Calculated properties

1. cubic W [Im3̄m], osmium replacing tungsten at the 71-degree mixed (1/2)⟨111⟩ dislocation, b = 1/2⟨111⟩, line direction ⟨111⟩, slip plane (110), defect spacing of 8.2 Å along the line: PBEsol nearest-neighbor distance of Os at the dislocation core 2.47 angstrom, Loewdin partial charge of the osmium atom at the dislocation core 0.24 e, distance r from the core center, most stable site 1.3 angstrom, ΔV/V (Voronoi) of its most favorable site in the clean core -3.1 %